With PBEsol+DMFT, we obtain for a neutral vacant selenium site (site 1 of 4) in rhombohedral ordered W0.5Mo0.5Se2 (space group R3m, no. 160) (24-site supercell) a largest lasting moment of a d shell in the paramagnet of 0.012 μB and a largest instantaneous moment of a d shell of 1.757 μB. Calculations on delafossite CoPdO2 with r2SCAN+rVV10 yield a density of states within about 0.4 eV of the Fermi level of 0.167 states/eV per atom. Calculations on neutral antisite germanium on the carbon sublattice (site 1 of 3) in monoclinic Ge8Si5C3 (space group Cm, no. 8) (48-site supercell) with DFT-r2SCAN yield a mean outward shift of the defect site's first shell of neighbours of 0.318 Å and a largest shift of a host atom of 0.318 Å. Calculations on tetragonal Al6Ni2RhPt3 (space group I4mm, no. 107) with r2SCAN+rVV10 yield a volume of 13.3 Å³ per atom. With r2SCAN+D3(BJ), we obtain for monoclinic OsK2Cs2O4(0 1 0) (space group C2/m, no. 12) (6.4 Å thick layer) an ionization energy of 1.40 eV. With DFT-PBEsol, we obtain for rhombohedral Y3C2(11-20) (space group R-3m, no. 166) (9.0 Å thick layer) a surface energy of 1.56 J/m². With DFT-HSE06, we obtain for orthorhombic Al2Ni3(1 0 0) (space group Fdd2, no. 43) (8.4 Å thick layer) (remark: doubtful: it includes the strain energy of another functional's geometry) a surface energy of 2.03 J/m². Calculations on a neutral Ag-on-Hf antisite in HfAg3S4 (space group P-43m) (32-atom cell, from the pure elements) with PET-MAD-S 1.6 (machine-learned potential) yield a formation energy of 7.29 eV.